Computed values

Task: estimate the Boltzmann equation in r²SCAN+U result for magnesium vanadium oxide (Mg2VO3) (P-3m1, no. 164) (remark: without scattering by spins).
Answer: ratio of the best direction's lattice thermal conductivity to the worst's at 300 K by the Boltzmann equation in r2SCAN+U 1.36, lattice thermal conductivity in its worst direction at 300 K by the Boltzmann equation in r2SCAN+U 24.96 W/(m K), mean lattice thermal conductivity at 300 K by the Boltzmann equation in r2SCAN+U 31.02 W/(m K) and mean lattice thermal conductivity in r2SCAN+U at 300 K in grains of 20 nm 12.2 W/(m K)

Q: What does Boltzmann equation in r²SCAN+U give for triclinic WCuO4 (remark: without scattering by spins)?
A: The ratio of the best direction's lattice thermal conductivity to the worst's at 300 K by the Boltzmann equation in r2SCAN+U is 3.20, the lattice thermal conductivity in its worst direction at 300 K by the Boltzmann equation in r2SCAN+U is 2.92 W/(m K), the mean lattice thermal conductivity at 300 K by the Boltzmann equation in r2SCAN+U is 6.44 W/(m K) and the mean lattice thermal conductivity in r2SCAN+U at 300 K in grains of 20 nm is 3.06 W/(m K).

Task: estimate the Boltzmann equation in r²SCAN+U result for Sr2MnMoO6 (P21/c) (remark: without scattering by spins).
Answer: ratio of the best direction's lattice thermal conductivity to the worst's at 300 K by the Boltzmann equation in r2SCAN+U 1.13, lattice thermal conductivity in its worst direction at 300 K by the Boltzmann equation in r2SCAN+U 2.35 W/(m K) and mean lattice thermal conductivity in r2SCAN+U at 300 K 2.50 W/(m K)

Q: What does Boltzmann equation in r²SCAN+U give for CuB4O7 (Cmcm) (remark: without scattering by spins)?
A: The ratio of the best direction's lattice thermal conductivity to the worst's at 300 K by the Boltzmann equation in r2SCAN+U is 1.49, the lattice thermal conductivity in its worst direction at 300 K by the Boltzmann equation in r2SCAN+U is 22.80 W/(m K) and the mean lattice thermal conductivity in r2SCAN+U at 300 K is 28.1 W/(m K).